First-principles data

formula; case; functional; remark; reaction energy per HCl taken up by the bare film (negative if exothermic) [eV]
unsupported (101) nanosheet comprising 8 cationic layers of orthorhombic Pca21-HfO2; polar axis c, with 3 HCl taken up on each face per 36 Å² cell; r2SCAN on r2SCAN+rVV10 geometries; "not checked against measurements; includes the effect of the field from its faces' net charge; the bare film is only metastable; it may have no barrier to the lower form; only metastable"; -1.450